Simulation summary

r²SCAN ΔSCF on r²SCAN+rVV10 geometries run on α-cristobalite SiO2(101) with 4.9 single silanols per nm², C atom (in C6H18N3Zr; bonded to 3 H and C; one of 2 alike) of the adsorbed product of the step O-Zr(NEtMe)3* + NH3 → O-Zr(NH2)(NEtMe)2* + HNEtMe (earlier: Zr(NEtMe)4 binds at O-H and loses NEtMe as HNEtMe), coverage 0.61 per nm² (remark: not checked against measurements; the product may have lower forms) finished: C 1s XPS binding-energy shift relative to C bonded to 3 H and C in gaseous tetrakis(ethylmethylamido)zirconium (TEMAZ) = -0.29 eV, initial-state part of the C 1s shift (relative to C bonded to 3 H and C in gaseous Zr(NEtMe)4) = 0.31 eV, final-state (screening) part of the C 1s shift (relative to C bonded to 3 H and C in gaseous Zr(NEtMe)4) = -0.60 eV
PBEsol ΔSCF on r²SCAN+rVV10 geometries run on bare Ru(0001), C atom (in C14H17Ru; bonded to 2 H and C, and to 2 Ru of the surface) of the adsorbed product of the step Ru(EtCp)2 → C14H17Ru* + H* (Ru(EtCp)2 dissociates at a C-H bond of an ethyl's CH3), coverage 0.99 per nm² (remark: not checked against measurements; the product may have lower forms) finished: core-level C 1s binding-energy shift (relative to C bonded to H, 2 C and Ru in gaseous Ru(EtCp)2, the lower in binding energy of 2 such, after adding the adsorbate-free surface's work function) = -0.34 eV
PBEsol ΔSCF on r²SCAN+rVV10 geometries run on Cu(111) (clean surface), C atom (bonded to 3 H and C; one of 3 alike) of intact adsorbed tBuCOOH, coverage 1.14 per nm² (remark: not checked against measurements; the hole is probably overscreened in this small cell) finished: core-level C 1s binding-energy shift (relative to C bonded to 3 H and C in gaseous tBuCOOH, a mean over 3 such atoms, after adding the adsorbate-free surface's work function) = -0.71 eV
PBEsol ΔSCF on r²SCAN+rVV10 geometries run on hydroxylated monoclinic HfO2(-111) slab carrying 2.3 terminal OH groups, 2.3 bridging OH groups and 2.3 H2O molecules per square nanometer of surface, C atom (bonded to O and 2 C, and to O of the surface) of intact adsorbed hexafluoroacetylacetone (enol), coverage 0.76 per nm² (remark: not checked against measurements; at best metastable, as a reacted form is lower; a bond of the surface opens) finished: change in carbon 1s binding energy from that of carbon bonded to O and 2 C in gaseous hexafluoroacetylacetone at heavy-atom distances of 1.31, 1.36 and 1.52 Å = -0.93 eV
r²SCAN ΔSCF on r²SCAN+rVV10 geometries run on H:Si0.5Ge0.5(100)-(2×1) with both atoms of every dimer singly H-terminated, C atom (in CH3; bonded to 3 H, and to Si of the surface) of reacted ZnMe2 (split into CH3Zn (on Ge) and CH3 (on Si)), coverage 0.82 per nm² (remark: not checked against measurements; one random arrangement of the alloy; other products may be lower) finished: core-level C 1s binding-energy shift (relative to C bonded to 3 H and Zn in gaseous ZnMe2) = -0.59 eV, initial-state part of the C 1s shift (relative to C bonded to 3 H and Zn in gaseous ZnMe2) = 1.28 eV, final-state (screening) part of the C 1s shift (relative to C bonded to 3 H and Zn in gaseous ZnMe2) = -1.87 eV
RPBE ΔSCF on r²SCAN+rVV10 geometries run on Ir(111) (clean surface), C atom (bonded to N and 3 C; one of 2 alike) of intact adsorbed W(NtBu)2(NMe2)2, coverage 0.63 per nm² (remark: not checked against measurements; a charge-transfer final state, so the main line may lie higher) finished: core-level C 1s binding-energy shift (relative to C bonded to N and 3 C in gaseous W(NtBu)2(NMe2)2, after adding the adsorbate-free surface's work function) = 0.58 eV
PBEsol ΔSCF on r²SCAN+rVV10 geometries run on clean Ge(100)-p(2×2) with buckled dimers, C atom (bonded to 3 H and Al; one of 2 alike) of intact adsorbed AlMe2Cl, coverage 0.78 per nm² (remark: not checked against measurements; at best metastable, as a reacted form is lower) finished: C 1s core-level shift (CLS) referenced to C coordinated by 3 H and Al in the free AlMe2Cl molecule = -1.86 eV
PBEsol ΔSCF on HSE06 geometries run on SiO2 on 4H-SiC(0001) and (000-1), C atom (bonded to 1 H at 1.08 Å and 3 Si at 1.85 to 1.86 Å; bonded to the added H; 3.9 Å into the 4H-SiC from the interface at the Si face (0001) of 4H-SiC) at a Si vacancy with added 3 H (charge -1; 3.4 Å into the 4H-SiC from the interface at the Si face (0001) of 4H-SiC) in a stack (remark: atoms' shifts narrowly missed their lab check; one small model of the interface) finished: C 1s core-level shift (CLS) referenced to the same atom in the defect-free cell = -0.48 eV, contribution of initial-state effects to the carbon 1s XPS shift compared with the same atom without the defect = -0.75 eV, core-hole screening contribution to the C 1s shift with respect to the same atom in the absence of the defect = 0.27 eV